## LiRh2Si2 (space group P4/mbm, #127)
r²SCAN+SOC results
remark: The undoped crystal's own electrons and holes change the coefficient by 10 μV/K or more up to 10²¹ per cm³ at 300 K, up to 10²¹ at 600 K and up to 10²¹ at 900 K, and the second set's often at heavier doping and lower temperature too. Those values hang on the overlap, and on giving electrons and holes the same relaxation time. HSE06 gives these bands no gap
undoped carriers of each sign (300 K): 7.3e+21 per cm³
undoped carriers of each sign (600 K): 7.3e+21 per cm³
undoped carriers of each sign (900 K): 7.3e+21 per cm³

## Ag2(NO3)Br (space group Pnma)
r2SCAN results
remark: has imaginary modes; without LO-TO splitting
top optical phonon: 1409 cm⁻¹

## Ba2HfP2N6 (space group R-3m)
r2SCAN results
static permittivity: 18.8

## H4Na2Pt (space group I4/mmm, #139)
r2SCAN results
calculated least direct gap with spin-orbit coupling: 2.29 eV

## AsPRh (space group P21/c, #14)
r²SCAN+SOC results
remark: The undoped crystal's own electrons and holes change the coefficient by 10 μV/K or more up to 10¹⁸ per cm³ at 600 K and up to 10¹⁹ at 900 K, and the second set's often at heavier doping and lower temperature too. Those values hang on the gap, and on giving electrons and holes the same relaxation time. r2SCAN usually makes a gap too narrow. HSE06 gives these bands a gap of 0.87 eV
undoped Seebeck coefficient with scattering by density of states (300 K): 1002 μV/K
undoped Seebeck coefficient with scattering by density of states (600 K): 519 μV/K
undoped Seebeck coefficient with scattering by density of states (900 K): 350 μV/K

## F6NiPt (space group P-31c, #163), temperature: 300 K
r²SCAN+U results
frequency below which heat is carried (50%): 57 cm-1
frequency below which heat is carried (90%): 160 cm-1

## CdMgSeTe (space group Cc, #9)
r²SCAN and r²SCAN+rVV10 results
remark: signs depend on the cell's orientation
Pockels coefficient (r23): 3.13 pm/V
Pockels coefficient (r13): -3.07 pm/V
Pockels coefficient (r42): 2.85 pm/V
Pockels coefficient (r51): -2.79 pm/V
Pockels coefficient (r53): 0.34 pm/V
Pockels coefficient (r11): -0.33 pm/V

## AsRhS (space group Pca21, #29)
r2SCAN results
electron Frohlich coupling: 0.155
electron polaron binding: 5.1 meV
electron polaron mass: 0.54 m_e
mean longitudinal polar phonon: 33 meV